compound  symmetry  method  surface energy per unit area [J/m2]
AgGaY₂ (110) surface  Fm3̄m  r2SCAN  1.14